Task: estimate the r²SCAN result for an O atom (bonded to 2 In and 1 Ga; to 3 In and 1 Ga without the defect; 2.91 Å from the defect) at interstitial H (charge -1; as a hydroxyl; nearest metals Zn at 2.4 Å, Ga at 2.6 Å, In at 2.6 Å, In at 2.9 Å and Zn at 3.2 Å) in amorphous InGaZnO4 (a-InGaZnO4) (remark: not checked against measurements; a learned potential made the glass; it may ionize in a larger cell; metals trap two of the electrons, and in HSE06 such forms are almost never as stable as charge +1; includes a lasting rearrangement of the glass; without the cell's charged background, about 0.2 eV higher per unit of positive charge; with the core hole its sign may differ).
Answer: initial-state O 1s binding-energy shift (relative to its element's mean in the defect-free film) -0.74 eV and initial-state O 1s binding-energy shift (relative to the same atom without the defect) -0.93 eV